{"compound": "CoPd2Zn", "space_group": "P4mm", "system": "(001) in-plane biaxial strain of -0.75%", "method": "PBEsol", "volume [Å³ per atom]": 13.1}
{"compound": "PtPd5", "space_group": "C2/m", "method": "r2SCAN-L", "volume [Å³ per atom]": 15.3}
{"compound": "LaPtGaSi", "space_group": "Cmcm", "method": "BEEF-vdW", "volume [Å³ per atom]": 21.0}
{"compound": "ordered Cd0.2Zn0.8S0.4Se0.6", "space_group": "I-4m2", "method": "r2SCAN-L", "volume [Å³ per atom]": 22.6}
{"compound": "RuPtRhAl", "space_group": "F-43m", "method": "MACE-MPA-0 (machine-learned potential)", "volume [Å³ per atom]": 14.4}
{"compound": "NbCo4Pt", "space_group": "F-43m", "system": "+3% biaxial strain in the (001) plane", "method": "LDA", "volume [Å³ per atom]": 12.0}
{"compound": "Eu2SiN2O2", "space_group": "P-3m1", "system": "under 2 GPa", "method": "SevenNet-l3i5 (machine-learned potential)", "volume [Å³ per atom]": 16.8}
{"compound": "ordered Cd0.75Zn0.25Te", "space_group": "C2/m", "method": "PBEsol", "volume [Å³ per atom]": 25.9}